Calculated properties

Formula; Symmetry; Case; Functional; Remark; Result
monoclinic strontium iron niobate (Sr2FeNbO6); C2/m; under uniaxial strain of -1.2% in the [010] direction; GGA-PBEsol; not the ground state; "density of states N(E) averaged over approximately EF ± 0.2 eV 0.188 states/eV per atom; DOS spin polarization near EF 8.59 %; maximum local spin moment 3.800 μ_B; strain energy Es 1.158 meV/atom; uniaxial normal stress (compression negative) -2.375 GPa"
hexagonal barium cobalt germanide (BaCo2Ge); P6_3/mmc; -; GGA-PBEsol; -; computed Eg 0.00 eV